Computed values

HSE06 predicts that the (010) surface plane of orthorhombic HfSb$_2$ (hafnium diantimonide) in Pnnm, No. 58 (11.2 Å thick film) (remark: doubtful) has an average DOS within approximately ±0.2 eV of the Fermi level of 0.288 states/eV per atom.
mBEEF predicts that the tetragonal IrTi$_2$(100) surface in I4/mmm, No. 139 (7.6 Å thick film) has an average DOS within approximately ±0.2 eV of the Fermi level of 0.952 states/eV per atom.